Crystal & Space group & Theory & Remark & Result \\
\hline
Tl$_{3}$Ce$_{2}$NdS$_{6}$ & C2/m, monoclinic & r²SCAN+rVV10 shifted to the HSE06 gap & 4f levels left out & theoretical absorption onset relative to the band gap 0.39 eV; direct-transition absorption onset at α = 10 × 10⁴ cm⁻¹ 4.97 eV; direct absorption coefficient at 589 nm 0.00 per μm; ideal solar cell efficiency for a 0.5 μm thick absorber with direct absorption only 5.2 % \\
Ag$_{3}$NiBr$_{2}$F$_{6}$ & C2/m, monoclinic & r²SCAN+U & - & number of 4d electrons per silver atom in filled states 9.6; centre of gravity of the occupied Ag 4d states with respect to the Fermi energy -2.90 eV; number of 3d electrons per nickel atom in filled states 7.9; centre of gravity of the occupied Ni 3d states with respect to the Fermi energy -3.91 eV; number of 4p electrons per bromine atom in filled states 5.2; centre of gravity of the occupied Br 4p states with respect to the Fermi energy -2.74 eV \\
Y$_{2}$Sc$_{6}$Zr & P6/mmm, hexagonal & r2SCAN meta-GGA & - & ⟨V$_{Bader}$⟩(Y) 25.1 Å3; ⟨V$_{Bader}$⟩(Sc) 23.6 Å3; ⟨V$_{Bader}$⟩(Zr) 43.1 Å3 \\
Ti$_{2}$S$_{3}$ & P2$_{1}$/m, monoclinic & r2SCAN meta-GGA & - & ε$_{2}$ at 3 eV excluding the intraband (Drude) term 6.5; ε$_{2}$ at 5 eV excluding the intraband (Drude) term 7.9 \\
Pb(O$_{2}$)Br$_{2}$ & C2/m, monoclinic & r²SCAN+rVV10 & - & theoretical smallest direct band-gap energy E$_{g}$,dir 2.94 eV; bandgap calculated with spin–orbit coupling (SOC) 2.54 eV \\
CsAgCl$_{3}$ & I4/mmm, tetragonal & r²SCAN+rVV10 & - & density of electronic states at ε$_{F}$ 0.18 per eV per atom \\
C$_{2}$H$_{8}$BrN & C2/c, monoclinic & HSE06 hybrid DFT & - & theoretical smallest direct band-gap energy E$_{g}$,dir 6.30 eV; bandgap calculated with spin–orbit coupling (SOC) 6.04 eV \\
Zr$_{2}$FeIr & P4/mmm, tetragonal & r2SCAN meta-GGA & - & size of the spin moment per zirconium atom with spin-orbit interaction included 0.26 Bohr magnetons; size of the spin moment per iron atom with spin-orbit interaction included 1.82 Bohr magnetons; size of the spin moment per iridium atom with spin-orbit interaction included 0.17 Bohr magnetons; net spin moment with SOC 0.96 μB per formula unit \\
Rh$_{5}$Pt$_{4}$Zn & Pmmm, orthorhombic & r2SCAN meta-GGA & - & electric field gradient (EFG) V$_{zz}$ at zinc nuclei 3.40 ×10²¹ V/m²; EFG asymmetry parameter η at the Zn site 0.22; absolute value of eQV_zz/h at the zinc nucleus 10.0 MHz; highest ν$_{NQR}$(Zn) 2.98 MHz \\
TiNiRuZn & Pmmm, orthorhombic & r2SCAN meta-GGA & - & PDOS(E$_{F}$) of titanium 3d orbitals per eV per atom of Ti 0.28; PDOS(E$_{F}$) of nickel 3d orbitals per eV per atom of Ni 0.14; PDOS(E$_{F}$) of ruthenium 4d orbitals per eV per atom of Ru 0.12; PDOS(E$_{F}$) of zinc 3d orbitals per eV per atom of Zn 0.009 \\
La8RuRh2 & C2/m & r2SCAN meta-GGA & - & ρλ product along the least favorable axis 36.7 ×10⁻¹⁶ Ω m² \\
Sb$_{2}$O$_{2}$(Se$_{2}$O$_{5}$)(SeO$_{3}$)$_{2}$ & Pc, monoclinic & r2SCAN meta-GGA & - & second-order elastic constant C$_{46}$ -9.0 GPa \\
C$_{6}$H$_{2}$N$_{10}$O$_{10}$ & P2$_{1}$/c, monoclinic & r²SCAN+rVV10 shifted to the HSE06 gap & - & index of refraction at 589 nm along a principal axis tilted 45° from a 1.74; n$_{b}$(589 nm) 1.80; refractive index (589 nm, 16° from c) 1.94 \\
KBi$_{3}$O$_{4}$Cl$_{2}$ & Amm2, orthorhombic & r²SCAN shifted to the HSE06 gap & - & direct-transition absorption onset at α = 1 × 10⁴ cm⁻¹ 3.82 eV; theoretical absorption onset relative to the band gap 0.27 eV; direct-transition absorption onset at α = 10 × 10⁴ cm⁻¹ 4.67 eV; direct absorption coefficient at 589 nm 0.00 per μm; ideal solar cell efficiency for a 0.5 μm thick absorber with direct absorption only 0.2 % \\
Hf$_{3}$CBi & Cmcm, orthorhombic & r2SCAN meta-GGA & - & density of electronic states at ε$_{F}$ 0.41 per eV per atom \\
MnBaRb2I6 & #148 & r²SCAN+U+rVV10 & - & size of the spin moment per manganese atom with spin-orbit interaction included 4.63 Bohr magnetons \\